{"formula": "Li₂MoO₆Ti", "sg": "R3", "xc": "CHGNet 0.3.0 (machine-learned potential)", "Hill-averaged shear modulus GH [GPa]": 23.99, "modulus of elasticity (Hill average) [GPa]": 64.36, "second-order elastic constant C11 [GPa]": 147.5, "second-order elastic constant C12 [GPa]": 74.99, "second-order elastic constant C13 [GPa]": 28.15, "second-order elastic constant C33 [GPa]": 89.59}
{"formula": "GeSi", "sg": "R3", "xc": "Tersoff (force field)", "Hill-averaged shear modulus GH [GPa]": 56.29, "modulus of elasticity (Hill average) [GPa]": 138.7, "second-order elastic constant C11 [GPa]": 165.9, "second-order elastic constant C12 [GPa]": 52.83, "second-order elastic constant C13 [GPa]": 40.36, "second-order elastic constant C33 [GPa]": 178.4}
{"formula": "ScSb (scandium antimonide)", "sg": "P6₃/mmc", "xc": "AM05", "Hill-averaged shear modulus GH [GPa]": 11.18, "modulus of elasticity (Hill average) [GPa]": 31.29, "polycrystalline Poisson's ratio ν (Hill average)": 0.399}
{"formula": "ZnO (zinc oxide)", "xc": "DFT-PBEsol", "Hill-averaged shear modulus GH [GPa]": 40.83, "modulus of elasticity (Hill average) [GPa]": 112.0, "second-order elastic constant C11 [GPa]": 204.0, "second-order elastic constant C12 [GPa]": 123.8, "second-order elastic constant C13 [GPa]": 108.9, "observed": "shear modulus = 45 GPa (wurtzite), Young's modulus = 129 GPa (approximate, value used for microwire), C11 = 209 GPa (zincite, single crystal, 298 K), C12 = 121.1 GPa (zincite, single crystal, 298 K), C13 = 106.1 GPa (wurtzite, 298 K)"}
{"formula": "TlLaAsCl", "sg": "R3m", "xc": "PET-OMAD-S (machine-learned potential)", "Hill-averaged shear modulus GH [GPa]": 9.85, "modulus of elasticity (Hill average) [GPa]": 25.76, "second-order elastic constant C11 [GPa]": 53.08, "second-order elastic constant C12 [GPa]": 24.24, "second-order elastic constant C13 [GPa]": 9.84, "second-order elastic constant C33 [GPa]": 25.92}
{"formula": "AsGaInSb", "sg": "R3m", "xc": "DFT (LDA)", "remark": "doubtful", "Hill-averaged shear modulus GH [GPa]": 29.96, "modulus of elasticity (Hill average) [GPa]": 76.59, "second-order elastic constant C11 [GPa]": 102.5, "second-order elastic constant C12 [GPa]": 39.50, "second-order elastic constant C13 [GPa]": 30.09, "second-order elastic constant C33 [GPa]": 113.1}
{"formula": "AlIr₂Si₂", "sg": "P3̄m1", "xc": "MACE-MPA-0 (machine-learned potential)", "Hill-averaged shear modulus GH [GPa]": 72.60, "modulus of elasticity (Hill average) [GPa]": 195.0, "second-order elastic constant C11 [GPa]": 304.2, "second-order elastic constant C12 [GPa]": 144.0, "second-order elastic constant C13 [GPa]": 171.4, "second-order elastic constant C33 [GPa]": 283.2}
{"formula": "LaNbO₄ (lanthanum niobate)", "sg": "P2/c", "case": "in the unit cell of YNbO₄", "xc": "DFT-r2SCAN", "Hill-averaged shear modulus GH [GPa]": 72.12, "modulus of elasticity (Hill average) [GPa]": 195.8, "polycrystalline Poisson's ratio ν (Hill average)": 0.357, "longitudinal sound velocity vl (polycrystalline) [km/s]": 6.958, "transverse sound velocity vt of the polycrystalline aggregate [km/s]": 3.281}
{"formula": "SrAl2TiO6", "sg": "P-3m1", "xc": "MACE-MPA-0 (machine-learned potential)", "Hill-averaged shear modulus GH [GPa]": 53.49, "modulus of elasticity (Hill average) [GPa]": 143.0, "second-order elastic constant C11 [GPa]": 168.7, "second-order elastic constant C12 [GPa]": 108.1, "second-order elastic constant C13 [GPa]": 131.7, "second-order elastic constant C33 [GPa]": 305.9}
{"formula": "Pt2CoNi", "sg": "P2/m", "xc": "SevenNet-l3i5 (machine-learned potential)", "Hill-averaged shear modulus GH [GPa]": 74.82, "modulus of elasticity (Hill average) [GPa]": 203.8, "polycrystalline Poisson's ratio ν (Hill average)": 0.362, "longitudinal sound velocity vl (polycrystalline) [km/s]": 4.720, "transverse sound velocity vt of the polycrystalline aggregate [km/s]": 2.194, "ΘD (elastic) [K]": 308.5}
{"formula": "AlGa₂N₅Y₂", "sg": "R3̄m", "xc": "MACE-MPA-0+D3(BJ) (machine-learned potential)", "Hill-averaged shear modulus GH [GPa]": 84.68, "modulus of elasticity (Hill average) [GPa]": 222.2, "second-order elastic constant C11 [GPa]": 324.1, "second-order elastic constant C12 [GPa]": 140.2, "second-order elastic constant C13 [GPa]": 102.8, "second-order elastic constant C33 [GPa]": 441.6}
{"formula": "HfN₃Zr₂", "sg": "I4/mmm", "xc": "PET-OMat-S (machine-learned potential)", "Hill-averaged shear modulus GH [GPa]": 130.3, "modulus of elasticity (Hill average) [GPa]": 331.1, "second-order elastic constant C11 [GPa]": 413.9, "second-order elastic constant C12 [GPa]": 202.0, "second-order elastic constant C13 [GPa]": 117.5, "second-order elastic constant C33 [GPa]": 461.2}
{"formula": "wurtzite indium arsenide", "xc": "DFT-PBE", "remark": "doubtful", "Hill-averaged shear modulus GH [GPa]": 23.78, "modulus of elasticity (Hill average) [GPa]": 61.31, "second-order elastic constant C11 [GPa]": 82.40, "second-order elastic constant C12 [GPa]": 37.12, "second-order elastic constant C13 [GPa]": 24.93, "second-order elastic constant C33 [GPa]": 97.24, "observed": "InAs (F-43m): shear modulus = 28 GPa, Young's modulus = 74 GPa"}
{"formula": "cubic perovskite O₃SrTa", "xc": "MACE-MPA-0 (machine-learned potential)", "Hill-averaged shear modulus GH [GPa]": 71.36, "modulus of elasticity (Hill average) [GPa]": 189.4, "second-order elastic constant C11 [GPa]": 348.5, "second-order elastic constant C12 [GPa]": 99.89, "second-order elastic constant C44 [GPa]": 48.35, "polycrystalline Poisson's ratio ν (Hill average)": 0.327}
{"formula": "Ag₃Ni₃Sn₂", "sg": "Pmm2", "xc": "MACE-MPA-0 (machine-learned potential)", "Hill-averaged shear modulus GH [GPa]": 29.82, "modulus of elasticity (Hill average) [GPa]": 81.33}
{"formula": "IIn₂Sb", "sg": "P6₃mc", "xc": "PET-OMat-S+D3(BJ) (machine-learned potential)", "Hill-averaged shear modulus GH [GPa]": 7.54, "modulus of elasticity (Hill average) [GPa]": 19.70, "second-order elastic constant C11 [GPa]": 32.65, "second-order elastic constant C12 [GPa]": 12.72, "second-order elastic constant C13 [GPa]": 6.60, "second-order elastic constant C33 [GPa]": 36.12}
{"formula": "Fe₂Ni₅Pt", "sg": "Cmmm", "xc": "EAM (force field)", "Hill-averaged shear modulus GH [GPa]": 63.13, "modulus of elasticity (Hill average) [GPa]": 169.2}
{"formula": "trigonal tellurium", "xc": "PET-OMat-S (machine-learned potential)", "Hill-averaged shear modulus GH [GPa]": 11.56, "modulus of elasticity (Hill average) [GPa]": 29.95, "second-order elastic constant C11 [GPa]": 32.35, "second-order elastic constant C12 [GPa]": 15.34, "second-order elastic constant C13 [GPa]": 20.60, "second-order elastic constant C33 [GPa]": 49.28, "observed": "shear modulus = 16 GPa (trigonal), Young's modulus = 41 GPa, C11 = 32.7 GPa (trigonal, single crystal, constant electric field), C12 = 8.6 GPa (trigonal, single crystal), C13 = 24.9 GPa (single crystal), C33 = 70.8 GPa (trigonal, single crystal, 298 K)"}
{"formula": "Fe2PtNi2", "sg": "R-3m", "xc": "EAM (force field)", "Hill-averaged shear modulus GH [GPa]": 47.92, "modulus of elasticity (Hill average) [GPa]": 130.7, "second-order elastic constant C11 [GPa]": 263.3, "second-order elastic constant C12 [GPa]": 126.7, "second-order elastic constant C13 [GPa]": 94.15, "second-order elastic constant C33 [GPa]": 278.3}
{"formula": "MoPb₂", "sg": "P6₂22", "xc": "PET-MAD-S 1.6 (machine-learned potential)", "Hill-averaged shear modulus GH [GPa]": 48.07, "modulus of elasticity (Hill average) [GPa]": 123.4, "second-order elastic constant C11 [GPa]": 145.5, "second-order elastic constant C12 [GPa]": 51.63, "second-order elastic constant C13 [GPa]": 70.99, "second-order elastic constant C33 [GPa]": 192.8}
{"formula": "Ag₉AuBiIn", "sg": "P3m1", "xc": "PET-OMAD-S (machine-learned potential)", "Hill-averaged shear modulus GH [GPa]": 25.63, "modulus of elasticity (Hill average) [GPa]": 70.74, "second-order elastic constant C11 [GPa]": 137.5, "second-order elastic constant C12 [GPa]": 82.06, "second-order elastic constant C13 [GPa]": 75.09, "second-order elastic constant C33 [GPa]": 142.5}
{"formula": "YPtBi (yttrium platinum bismuthide)", "sg": "P4₂/mmc", "xc": "SevenNet-0 (machine-learned potential)", "Hill-averaged shear modulus GH [GPa]": 21.37, "modulus of elasticity (Hill average) [GPa]": 59.52, "second-order elastic constant C11 [GPa]": 108.6, "second-order elastic constant C12 [GPa]": 86.36, "second-order elastic constant C13 [GPa]": 75.09, "second-order elastic constant C33 [GPa]": 145.0}
{"formula": "AsBr₃Ca₃", "sg": "Pm3̄m", "xc": "DFT (LDA)", "Hill-averaged shear modulus GH [GPa]": 27.12, "modulus of elasticity (Hill average) [GPa]": 66.86, "second-order elastic constant C11 [GPa]": 101.1, "second-order elastic constant C12 [GPa]": 11.99, "second-order elastic constant C44 [GPa]": 19.22}
{"formula": "Hf₂IPSi₂", "sg": "P4mm", "xc": "DFT-PBE", "Hill-averaged shear modulus GH [GPa]": 44.79, "modulus of elasticity (Hill average) [GPa]": 105.2, "second-order elastic constant C11 [GPa]": 198.6, "second-order elastic constant C12 [GPa]": 45.85, "second-order elastic constant C13 [GPa]": 27.92, "second-order elastic constant C33 [GPa]": 37.85}
{"formula": "Cs₂ZrI₆ (cesium zirconium iodide)", "sg": "Fm3̄m", "xc": "DFT-PBEsol", "Hill-averaged shear modulus GH [GPa]": 5.95, "modulus of elasticity (Hill average) [GPa]": 15.13, "second-order elastic constant C11 [GPa]": 16.40, "second-order elastic constant C12 [GPa]": 8.41, "second-order elastic constant C44 [GPa]": 7.76}
{"formula": "MgO₆Sn₂Zn", "sg": "R3", "xc": "SevenNet-0 (machine-learned potential)", "Hill-averaged shear modulus GH [GPa]": 51.07, "modulus of elasticity (Hill average) [GPa]": 136.9, "second-order elastic constant C11 [GPa]": 254.8, "second-order elastic constant C12 [GPa]": 124.8, "second-order elastic constant C13 [GPa]": 89.01, "second-order elastic constant C33 [GPa]": 194.2}
{"formula": "AgCu₂Ni", "sg": "R3m", "xc": "EAM (force field)", "Hill-averaged shear modulus GH [GPa]": 28.22, "modulus of elasticity (Hill average) [GPa]": 78.37, "second-order elastic constant C11 [GPa]": 159.2, "second-order elastic constant C12 [GPa]": 92.81, "second-order elastic constant C13 [GPa]": 86.47, "second-order elastic constant C33 [GPa]": 208.4}
{"formula": "B2 MoW", "xc": "PET-MAD-S 1.6 (machine-learned potential)", "Hill-averaged shear modulus GH [GPa]": 96.40, "modulus of elasticity (Hill average) [GPa]": 252.1, "second-order elastic constant C11 [GPa]": 348.5, "second-order elastic constant C12 [GPa]": 153.6, "second-order elastic constant C44 [GPa]": 95.72, "polycrystalline Poisson's ratio ν (Hill average)": 0.308}
{"formula": "Ca₂O₆SnTi", "sg": "Pmm2", "xc": "rigid-ion Morse (force field)", "remark": "doubtful: the cell is unstable against strain in DFT", "Hill-averaged shear modulus GH [GPa]": 99.32, "modulus of elasticity (Hill average) [GPa]": 248.6, "polycrystalline Poisson's ratio ν (Hill average)": 0.251, "longitudinal sound velocity vl (polycrystalline) [km/s]": 8.003, "transverse sound velocity vt of the polycrystalline aggregate [km/s]": 4.612, "ΘD (elastic) [K]": 662.5}
{"formula": "N₄Nb₃Ta", "sg": "Cmmm", "xc": "PET-MAD-S 1.6 (machine-learned potential)", "Hill-averaged shear modulus GH [GPa]": 78.67, "modulus of elasticity (Hill average) [GPa]": 213.7}
{"formula": "Si₈Ti₃V", "sg": "Cm", "xc": "PET-OMat-S (machine-learned potential)", "Hill-averaged shear modulus GH [GPa]": 90.67, "modulus of elasticity (Hill average) [GPa]": 222.4}
{"formula": "Ba2AsVO6", "sg": "Amm2", "xc": "MACE-MPA-0 (machine-learned potential)", "Hill-averaged shear modulus GH [GPa]": 26.13, "modulus of elasticity (Hill average) [GPa]": 68.80}